{"formula": "O29 W10", "sg": "P2/m", "xc": "r2SCAN+U", "formation energy from the elements [eV atom⁻¹]": -2.18, "expt.": "formation enthalpy -16200 kJ/mol for W20O58 (monoclinic)"}
{"formula": "C24H18N6", "sg": "P-1", "xc": "r2SCAN+rVV10 shifted to the HSE06 gap", "refractive index for 589 nm light polarised at an angle of 16° to the a-axis": 0.95, "index of refraction at 589 nm for light polarized 36° from the c-axis": 2.05, "n (λ = 589 nm, E at 38° to b)": 4.17}
{"formula": "Co1 F4 Pb1", "sg": "I4_1/a", "xc": "DFT-HSE06", "largest absolute integrated magnetization in any Co atomic sphere [μB]": 2.59}
{"formula": "Y2MnRh3Ge4", "sg": "P-4m2", "xc": "DFT-r2SCAN", "remark": "metallic, and in good metals electrons carry most of the heat", "Pugh's ratio B/G": 3.32, "speed of sound (longitudinal) [km s⁻¹]": 4.87, "sound velocity vT (shear mode) [km s⁻¹]": 2.26, "average elastic wave velocity vm [km s⁻¹]": 2.54, "ΘD [K]": 290, "minimum lattice thermal conductivity κ_min [W/m·K]": 0.77}
{"formula": "Cr3 Rh1", "sg": "Pm-3n", "xc": "DFT-r2SCAN", "B0 [GPa]": 120}
{"formula": "Au2 Ir1 Zn8", "sg": "Immm", "xc": "DFT-r2SCAN", "electron occupation of the 5d subshell per iridium atom": 8.6, "centroid of the occupied Ir 5d PDOS (EF = 0) [eV]": -2.74, "electron occupation of the 5d subshell per gold atom": 9.8, "centroid of the occupied Au 5d PDOS (EF = 0) [eV]": -5.34, "electron occupation of the 3d subshell per zinc atom": 10, "centroid of the occupied Zn 3d PDOS (EF = 0) [eV]": -7.69}
{"formula": "BaN2F", "sg": "Pmmn", "xc": "DFT-r2SCAN", "N quadrupolar coupling constant CQ (absolute value) [MHz]": 2.47, "highest-frequency N NQR line [MHz]": 2.39, "F-site Vzz [×10²¹ V/m²]": 0.24, "asymmetry parameter η of the F EFG tensor": 0.01}
{"formula": "Al1 La1 Si1", "sg": "I4_1md", "xc": "DFT-r2SCAN", "interband part of Im ε(ω) at a photon energy of 0.5 eV": 82, "interband part of Im ε(ω) at a photon energy of 0.75 eV": 45, "interband part of Im ε(ω) at a photon energy of 1 eV": 30, "interband part of Im ε(ω) at a photon energy of 1.25 eV": 29, "interband part of Im ε(ω) at a photon energy of 1.5 eV": 24, "interband part of Im ε(ω) at a photon energy of 2 eV": 14}
{"formula": "B1 Eu1 Pd3", "sg": "Pm-3m", "xc": "DFT-r2SCAN", "electron occupation of the 5d subshell per europium atom": 1.5, "centroid of the occupied Eu 5d PDOS (EF = 0) [eV]": -3.56, "electron occupation of the 4f subshell per europium atom": 6.8, "centroid of the occupied Eu 4f PDOS (EF = 0) [eV]": -0.33, "electron occupation of the 4d subshell per palladium atom": 9.2, "centroid of the occupied Pd 4d PDOS (EF = 0) [eV]": -3.59}
{"formula": "Cu2 F8 Ta1", "sg": "P-3m1", "xc": "r2SCAN+U", "abs. cross section per particle volume (small sphere in water, 400–700 nm) [μm²/μm³]": 1.0, "abs. cross section per particle volume (small sphere in water, 700–1350 nm) [μm²/μm³]": 5.2}
{"formula": "C8H5BrCl3N3", "sg": "P2_1/m", "xc": "r2SCAN+rVV10", "average Bader charge of C [e]": 0.37, "average Bader charge of H [e]": 0.08, "average Bader charge of N [e]": -0.95, "average Bader charge of Br [e]": -0.04, "average Bader charge of Cl [e]": -0.17}
{"formula": "S2 Sc4 Sn1", "sg": "Cmcm", "xc": "DFT-r2SCAN", "resistivity × MFP, worst axis [×10⁻¹⁶ Ω m²]": 35.5}